First-principles data

Calculations on a-Se-As-Ge (33 at.% As and 29 at.% Ge, balance Se) with r2SCAN+rVV10 (remark: a learned potential made the glass) yield a density of 4.640 g/cm³, a Young's modulus of 27.1 GPa, a mean coordination of 2.90, a mean bond length of 2.445 Å and a formation energy of -0.0555 eV/atom.
Calculations on a-Si-H-O (17 at.% H and 9 at.% O, balance Si, mass density 2.351 g cm⁻³) with r2SCAN with HSE06's shift (remark: a learned potential made the glass; this method failed a lab check: refractive index) yield a refractive index at 633 nm of 3.788.
Calculations on a-ITO (Sn:In = 76:24) with r2SCAN+rVV10 (remark: a learned potential made the glass) yield a density of 6.739 g/cm³, a Young's modulus of 128 GPa, a mean coordination of the cations of 5.89, a mean bond length of 2.091 Å and a formation energy of -1.76 eV/atom.
Calculations on B₂O₃-SiO₂ glass (36.1 mol% B₂O₃, balance SiO₂) with r2SCAN with HSE06's shift (remark: a learned potential made the glass) yield a calculated Tauc gap of 8.15 eV and a refractive index at 633 nm of 1.456.
With r2SCAN with HSE06's shift, we obtain for amorphous Ge14Te71Se15 (remark: a learned potential made the glass) a refractive index at 1550 nm of 4.356.
With r2SCAN+rVV10, we obtain for a-Si<sub>31.1</sub>Mg<sub>6.4</sub>O<sub>50.7</sub>N<sub>11.9</sub> (remark: a learned potential made the glass) a density of 2.552 g/cm³, a Young's modulus of 98.9 GPa, a mean coordination of the cations of 4.08, a mean bond length of 1.725 Å and a formation energy of -2.54 eV/atom.
Calculations on a-Si<sub>34.4</sub>O<sub>59</sub>N<sub>6.6</sub> with r²SCAN (remark: a learned potential made the glass) yield a calculated gap with tail states of 4.54 eV.
With r²SCAN, we obtain for Co-Fe-B-Ta amorphous alloy (37 at.% Fe, 7 at.% B and 6 at.% Ta, balance Co) (remark: a learned potential made the glass) a density of 8.992 g/cm³, a mean coordination of 12.5, a mean bond length of 2.540 Å and a formation energy of 0.0622 eV/atom.
With r2SCAN with HSE06's shift, we obtain for a-Ge-Se-S (33 at.% Se and 23 at.% S, balance Ge) (remark: a learned potential made the glass) a refractive index at 1550 nm of 2.896.
Calculations on amorphous Ge34Sb13S30Te23 with r2SCAN with HSE06's shift (remark: a learned potential made the glass) yield a refractive index at 1550 nm of 3.994.
With r2SCAN with HSE06's shift, we obtain for amorphous hafnium tantalum oxide (Hf<sub>0.56</sub>Ta<sub>0.44</sub>O<sub>2.22</sub>) (remark: a learned potential made the glass) a calculated Tauc gap of 5.02 eV and a refractive index at 633 nm of 2.065.
With r2SCAN+D3, we obtain for a-Se-Ge (21 at.% Ge, balance Se) (remark: a learned potential made the glass) a formation energy of -0.0979 eV/atom.